{"compound": "vitreous Nb2O5", "system": "reaction Nb-O + H2O → Nb-OH + H-O of one molecule with one Nb-O bond, representative scissile bond of 2.05 Å, attacked Nb center 7-fold coordinated by O, departing O 2-fold by Nb with a bond angle of 110°", "method": "PBE0-D3(BJ) on r2SCAN+rVV10 geometries", "remark": "a learned potential made the glass", "calculated Eg (Γ point, unreacted cell without the molecule) [eV]": 4.86, "calculated Eg(Γ) of the cell in the reactant complex [eV]": 4.85}
{"compound": "atomic H adsorbed on hydroxylated bixbyite In2O3(111), with 3.4 bridging OH per nm²", "system": "adsorbate density 0.56 nm^-2", "method": "r2SCAN+rVV10", "remark": "not checked against measurements; a self-trapped state could be lower; the gap nearly closes, so it's sensitive to the cell and method", "adsorption energy, negative when adsorption is favourable [eV]": -2.90, "adsorption energy relative to ½ H2 [eV]": -0.56}
{"compound": "*CH3CHC(O)CHC + *O → *CH2CHC(O)CHC + *OH on Ru(0001)", "method": "rev-vdW-DF2", "remark": "not checked against measurements", "ΔE of reaction with adsorbates at infinite separation [eV]": 0.30}
{"compound": "amorphous TiO2 with 4.1 OH per nm²", "system": "reaction [C5H7O2]* + Ru(tmm)(CO)3 → [C5H7O2]Ru(tmm)(CO)2* + CO (Ru(tmm)(CO)3 = tricarbonyl(trimethylenemethane)ruthenium) at a full inhibitor layer of acetylacetone (enol) (bound by Hacac + OH* → C5H7O2* + H2O; 2.0 per nm²), less one molecule per cell,, 1.46 nm² cell, gas at 10 Pa", "method": "transition-state theory on r2SCAN+rVV10", "remark": "not checked against measurements; an unconfirmed saddle; one patch of a glass that a learned potential made; with estimated vibrations", "log10(A / s⁻¹) for the reaction from the adsorbed state at 250 °C": 12.7, "decadic logarithm of the rate coefficient in s⁻¹ for reaction out of the adsorbed state at 250 °C": -7.0}
{"compound": "Al-site Cu at the [001] symmetric tilt Σ5 (210) boundary in the L1₂ intermetallic Al3Sc", "system": "one solute per 1.12 nm² of boundary area", "method": "DFT (PBEsol)", "remark": "not checked against measurements", "lowest segregation energy, referenced to a substitutional site in bulk Al3Sc (negative values favour segregation) [eV]": -0.60}
{"compound": "H–He pair (neutral atoms, isolated)", "system": "lowest electronic state found, positive when He carries the partial positive charge", "method": "scalar-relativistic r2SCAN", "dipole moment at a separation of 1.2 Å [D]": 0.82, "dipole moment at a separation of 1.3 Å [D]": 0.66, "dipole moment at a separation of 1.4 Å [D]": 0.53, "dipole moment at a separation of 1.5 Å [D]": 0.43, "dipole moment at a separation of 1.6 Å [D]": 0.34, "dipole moment at a separation of 1.8 Å [D]": 0.21}
{"compound": "4-layer stack of H-MoTe2 in AbA BcB CbC AcA stacking", "system": "registry given bottom first, anions in caps", "method": "r2SCAN+rVV10", "remark": "not checked against measurements", "VB edge position at Γ relative to E_vac on the upper side [eV]": -4.947, "layer 1 contribution to the VBM (layers counted from the bottom) [%]": 7, "layer 2 contribution to the VBM (layers counted from the bottom) [%]": 43, "layer 3 contribution to the VBM (layers counted from the bottom) [%]": 43, "layer 4 contribution to the VBM (layers counted from the bottom) [%]": 7, "EC − E_vac,top at 0.60 of the Γ→K path [eV]": -3.943}
{"compound": "Rh5 cluster adsorbed on clean TiN(100)", "system": "without surface reaction", "method": "DFT (PBEsol)", "remark": "the same calculation in r2SCAN+rVV10 missed its lab check", "energy of the heaped or upright form less the flat-lying form [eV]": -0.94}
{"compound": "RuAl (110) surface, bare before adsorption, with 1.0 × 10¹⁴ Cl atoms/cm² adsorbed", "system": "reaction HCl(g) → Cl(surface) + 1/2 H2(g), 1.00 nm² surface cell", "method": "rev-vdW-DF2//r2SCAN+rVV10", "remark": "r2SCAN+rVV10 missed its lab check; r2SCAN+rVV10's magnetism here may be an artefact", "mean energy of reaction for building up this coverage from zero [eV]": -1.41}
{"compound": "4H-SiC", "system": "oxygen at an interstitial site complexed with fluorine at an interstitial site, 4H polytype, charge 0, spin 1/2, about Cs symmetry, nucleus: O with 1 C at 1.40 Å and 2 Si at 1.75 to 1.76 Å, part of the defect, 1.4 Å from the atom with the most spin", "method": "DD-PBE0 on HSE06 geometries", "remark": "this charge is never the stable one", "isotropic hyperfine interaction with the oxygen-17 nucleus [MHz]": -29.4, "electron–nuclear dipolar coupling constant T for ¹⁷O (A∥ = A_iso + 2T) [MHz]": -10.1, "¹⁷O quadrupolar coupling constant CQ [MHz]": 8.43, "net unpaired spin inside the atomic Voronoi polyhedron [electrons]": 0.058}
{"compound": "aqueous half-reaction [Fe(C3H4N2)(H2O)5]³⁺ + e⁻ ⇌ [Fe(C3H4N2)(H2O)5]²⁺", "system": "ligand, in any protonation state: imidazole", "method": "LC-ωPBE-D3(BJ)/SMD//B3LYP-D4 with no outer waters and a literature proton hydration energy", "remark": "the same calculation in ωB97M-V/SMD missed its lab check; the method's mean absolute error on like measurements is 0.44 V", "standard potential E° vs. SHE [V]": 1.76}
{"compound": "an O vacancy near the interface of amorphous HfO2 on monolayer WS2", "system": "3.2 Å into the amorphous HfO2 from interface 1, at a site bonded to 3 Hf", "method": "HISS", "remark": "one site in one model; one charge is only metastable; the same calculation in HSE06 missed its lab check", "Et − EV (+1/0, ML WS2) [eV]": 2.83}
{"compound": "amorphous phase of In-Ga-Zn-O with 2:2:1 cation stoichiometry", "system": "O atom (neighbours Ga at 1.84 Å (which has 4 O), In at 2.11 Å (5 O), In at 2.22 Å (5 O)), melt-quench model no. 6, without defects", "method": "HSE06 ΔSCF on r2SCAN geometries", "remark": "not checked against measurements; a learned potential made the glass", "O 1s XPS binding energy shift vs. the mean over O atoms in the defect-free film [eV]": -0.06}
{"compound": "zinc-blende GaP", "space_group": "F-43m, #216", "system": "phosphorus self-interstitial, charge +1, Cs symmetry, local vibrational mode: the highest of 6 found about its light atoms", "method": "PBEsol at r2SCAN's lattice", "remark": "further local modes may be missing", "harmonic frequency calculated in the 64-atom host supercell with one k-point [cm^-1]": 470}
{"compound": "N dopant at the O site of amorphous Ga-Zn-O with cation ratio Ga:Zn = 1:5", "system": "mean across 3 sites, local environment of the replaced O: 1 × Ga + 2 × Zn", "method": "hybrid DFT (HSE06)", "remark": "a learned potential made the glass; not checked against measurements, and a related check on crystals missed; a single hole may be bound too weakly", "(1+/0) level's depth below the conduction band minimum [eV]": 0.78, "(0/1-) level's depth below the conduction band minimum [eV]": 0.52, "(1+/0) level relative to the valence band maximum [eV]": 1.76, "(0/1-) level relative to the valence band maximum [eV]": 2.01}
{"compound": "fcc Ir(100) with one adsorbed Al atom per cell", "system": "118 Å² surface cell", "method": "DFT (r2SCAN)", "remark": "not checked against measurements", "fraction of reflected electrons with conserved in-plane wavevector": 0.80, "share of reflected electrons that change band": 0.23}
{"compound": "the reaction cyclo[CH2CH2CH2CHCH]* → cyclo[CH2CH2CHCHCH]* + H* on Co(0001)", "method": "optB88-vdW//rev-vdW-DF2", "remark": "the same calculation in rev-vdW-DF2 missed its lab check", "Ea from the adsorbed reactant [eV]": 0.47, "saddle-point energy with respect to the gaseous reactant [eV]": -0.59}
{"compound": "B1 TaC", "system": "silicon on the tantalum site", "method": "DFT (PBEsol)", "remark": "not checked against measurements", "change in defect formation energy at -1.5% volumetric strain under hydrostatic deformation [meV]": -112, "change in defect formation energy at +1.5% volumetric strain under hydrostatic deformation [meV]": 100, "formation energy shift under -2% in-plane biaxial strain on (001) [meV]": -314, "formation energy shift under +2% in-plane biaxial strain on (001) [meV]": 181, "formation energy change ΔE_form (uniaxial stress ∥ [100], -1% strain) [meV]": -59, "formation energy change ΔE_form (uniaxial stress ∥ [100], +1% strain) [meV]": 43}
{"compound": "rutile GeO2", "system": "chlorine at an interstitial site", "method": "DFT (r2SCAN)", "nearest-neighbor Cl-O distance (charge state +3) [Å]": 1.70, "nearest-neighbor Cl-O distance (charge state +2) [Å]": 1.74, "nearest-neighbor Cl-O distance (charge state +1) [Å]": 1.74, "nearest-neighbor Cl-O distance (charge state 0) [Å]": 2.01, "nearest-neighbor Cl-Ge distance (charge state -1) [Å]": 2.17}
{"compound": "SiO2", "space_group": "P3121, #152", "system": "low-quartz structure, tension ∥ [10-1-1], all other σij = 0", "method": "RPBE", "remark": "the structure may change to another form before the highest stress; the indices depend on the axes' setting, which may be turned 180° about c from the usual one", "true stress in tension at 2.1% strain [GPa]": 1.85, "true stress in tension at 2.5% strain [GPa]": 2.27, "true stress in tension at 3.8% strain [GPa]": 3.97, "true stress in tension at 5% strain [GPa]": 5.93, "true stress in tension at 7.5% strain [GPa]": 10.3, "true stress in tension at 10% strain [GPa]": 14.9}
{"compound": "gaseous ZrOF2⁻", "system": "doublet, anion of: difluorooxozirconium", "method": "ωB97X-D3(BJ)", "Zr partial atomic charge (Hirshfeld) [e]": 0.32, "O partial atomic charge (Hirshfeld) [e]": -0.59, "q_Hirshfeld per F atom [e]": -0.36, "Hirshfeld Nα − Nβ for the Zr atom": 0.98, "Hirshfeld Nα − Nβ for the O atom": 0.00, "Hirshfeld spin population per F atom": 0.01}
{"compound": "the gas-phase dissociation AsOF3 → AsF3 + O", "method": "B2GP-PLYP-D3(BJ)//ωB97X-D3(BJ)", "remark": "not checked against measurements", "bond cleavage energy at 0 K [eV]": 2.74}
{"compound": "α-Al2O3", "space_group": "R-3c", "system": "interstitial Ru, charge -2, atom: Ru with 4 O at 2.03 to 2.62 Å and 5 Al at 2.18 to 2.62 Å, part of the defect", "method": "DFT (r2SCAN)", "ground-state q_Bader(Ru) [e]": -1.41}
{"compound": "Y/Ta co-substituted Pca2₁ ZrO2 (Y on 6.25% of cation sites, Ta on 6.25% of cation sites)", "system": "(001)-oriented film, ε = -2% (biaxial), one Zr28Y2Ta2O64 special quasirandom structure, monodomain, x1 along the long cell axis, x3 along P referenced to fluorite", "method": "DFT (r2SCAN)", "remark": "not checked against measurements", "piezoelectric stress constant e33 [C/m²]": -0.80, "piezoelectric stress constant e31 [C/m²]": -1.03, "piezoelectric stress constant e32 [C/m²]": -1.85, "piezoelectric stress constant e15 [C/m²]": -0.06, "piezoelectric stress constant e24 [C/m²]": 0.90}
{"compound": "a free-standing (110) film of 6 cation layers cut from tetragonal (P42/nmc) ZrO2", "system": "indexed on a 3.6 × 3.6 × 5.2 Å cell, with 1 × (O replaced by 2 Cl) on each face per 26 Å² cell", "method": "r2SCAN+rVV10", "remark": "not checked against measurements", "energy of the parent bulk crystal relative to the bulk monoclinic (P21/c) phase [meV per cation]": 60.9}
{"compound": "SiHF* → SiH* + F* on the Si-terminated tetragonal WSi2(112) surface", "method": "RPBE//rev-vdW-DF2", "remark": "not checked against measurements; the surface itself rearranges", "ΔE of reaction with adsorbates at infinite separation [eV]": -0.35}
{"compound": "beta-Si3N4", "system": "missing nitrogen atom complexed with magnesium on the silicon site, N site with 3 Si ligands, mean bond length 1.74 Å, net spin moment 1 μB when the charge is -2 and 0 μB when it is -3", "method": "HISS + one-dimensional multiphonon theory with HSE06 coupling", "remark": "the pair isn't bound at some charges; other routes probably dominate; the repulsion is overstated; such values missed their lab check badly, and real capture can be far faster", "electron-capture cross section of the -2 charge state at room temperature, direct multiphonon process [cm²]": 1.8e-22}
{"compound": "wurtzite GaN doped with Sc (50% of all cation sites), with the dopants filling adjacent c-planes in sequence", "system": "unstressed, Ga24Sc24N48 simulation cell, polarization switching of 48 f.u. along the lowest unconstrained path identified", "method": "DFT (PBEsol)", "remark": "not checked against measurements", "activation barrier for ferroelectric switching [meV per formula unit]": 69.6}
{"compound": "Σ75 (7-51)[11-2] symmetric tilt grain boundary in fcc Ag", "method": "LAK + Landauer transport", "remark": "the same calculation in r2SCAN missed its lab check; a lower structure may exist", "area-normalized resistance [fΩ m²]": 0.0609, "1 − T̄ (T̄ = mean electron transmission probability) [%]": 5.20, "G/A (Landauer) [×10¹⁵ S/m²]": 0.8529}
{"compound": "the gas-phase dissociation ZrEtCl3⁺ → ZrEtCl2⁺ + Cl", "method": "ωB97M-V//ωB97X-D3(BJ)", "remark": "not checked against measurements", "ΔE_diss(0 K) [eV]": 2.87}
{"compound": "amorphous InGaZnO4 cooled from the melt at 270 K/ps", "system": "O atom (bonded to 1 In, 1 Ga and 2 Zn; to 1 In, 1 Ga and 1 Zn without the defect; 2.94 Å from the defect) at interstitial H (charge -1; as H on metal; nearest metals Ga at 1.6 Å, Ga at 2.2 Å, In at 2.2 Å, Ga at 2.8 Å and Zn at 3.0 Å)", "method": "LAK on r2SCAN geometries", "remark": "such values missed their lab check; a learned potential made the glass; usually not the lowest form at this charge", "¹⁷O NMR quadrupolar coupling parameter C_Q [MHz]": 3.71}
{"compound": "Si–Si bond cleavage in the SiGeSn cluster model Si(SiH3)(SnH3)(OH)-SiH3 by OH⁻ in aqueous solution", "system": "3 additional explicit H₂O, etchant at 1 mol L⁻¹, associative reaction path", "method": "ωB97M-V/SMD//B3LYP-D4", "remark": "this method missed its lab check", "electronic energy of the product complex relative to the isolated reactants [kJ/mol]": -160.9}